DFT results

| Compound | System | Method | Remark | Adsorption energy (negative if bound) [eV] |
|---|---|---|---|---|
| NF3 on the TiN(111) surface passivated by a complete layer of NH where the next N layer would be | molecular adsorbate, areal density 1.08 nm⁻² | rev-vdW-DF2 | not checked against measurements; an idealized termination; at best metastable, as a reacted form is lower in r2SCAN+rVV10 | -0.15 |